Calculated properties

formula	space group	theory	remark	net moment [μB per atom]
MgCo6P4	P-6m2	r2SCAN	the magnetic order is undecided	0.18
Na2Ag2MgTe3	P63mc	PBE	-	0.00
Ca3In	Pm-3m	PBEsol	-	0.00
Na2TiSi4O11	I4	r2SCAN	-	0.00
PaP3	C2/m	r2SCAN	-	0.00
ZrPtGa	F-43m	r2SCAN	-	0.33
Zr4CoGe	I422	r2SCAN	-	0.00
LiSc(SO4)2	R3	r2SCAN+rVV10	-	0.00
Ga2Se3	R3m	r2SCAN+rVV10	-	0.00
Ga2SbP	I-42d	HSE06	-	0.00
RhZnAs	F-43m	r2SCAN	-	0.00
Ca2IrAl	R3m	r2SCAN	-	0.00
NaSc4Se5	R-3m	r2SCAN+rVV10	-	0.00
ScIn2Cl4F	P4/mmm	r2SCAN+rVV10	-	0.00
Rb2TiPdAs2	P-4m2	r2SCAN+rVV10	-	0.00
LiSrWN3	Cc	r2SCAN	-	0.00
TlBaInF6	F-43m	HSE06	-	0.00
NaBa2NH2	P-3m1	r2SCAN+rVV10	-	0.00
LiAlSi	P-6m2	r2SCAN	-	0.00
rock-salt ytterbium monotelluride	-	r2SCAN+rVV10	-	0.00
AgNbS2	P63mc	r2SCAN+rVV10	-	0.00
SrPt2Ga	R-3m	PBEsol	-	0.00
LiInGeS4	Pc	r2SCAN+rVV10	-	0.00
BaPoO3	R3c	r2SCAN+rVV10	-	0.00
aurous sulfide (Au2S)	Pbcm	r2SCAN+rVV10	-	0.00
molybdenum(IV) sulfide (MoS2)	P-6m2	r2SCAN+D4	-	0.00
AlVBPO8	P1	r2SCAN	-	0.00
niobium dinitride (NbN2)	P-6m2	r2SCAN	-	0.00
RhSb	P63/mmc	r2SCAN+rVV10	-	0.00
RbMg2InCl6	P21/m	HSE06+D3	-	0.00
PtSnS	R3	r2SCAN+rVV10	-	0.00
CsAu2Zn	R-3m	r2SCAN	-	0.00